Within r²SCAN+U+rVV10, rhombohedral Mn3CaCl8 [R-3m] is found to have a layer exfoliation energy of 11.6 meV/Å^2, an energy per atom required to isolate a layer from the bulk of 48 meV per atom, an ionisation energy I of the free-standing layer of 7.44 eV and a monolayer electron affinity of 3.29 eV.
Within r²SCAN+rVV10 with HSE06 band edges, rhombohedral Ga7Se10 [R32] is found to have a p-type limit of EF − EV of 0.34 eV and an n-type Fermi-level limit below the conduction band edge of 0.54 eV.
Within r²SCAN with HSE06 band edges, an O_i center in monoclinic Bi2Ba2O5 [P2_1/c] (remark: further charges may be stable) is found to have a (0/2−) CTL above the VBM of 1.42 eV and a (0/2−) CTL below the CBM of 1.52 eV.
Within r²SCAN with HSE06 band edges, F on O's site in 2H-CuInO2 [P63/mmc] is found to have a (+/0) CTL above the VBM of 1.58 eV and a (+/0) CTL below the CBM of 0.10 eV.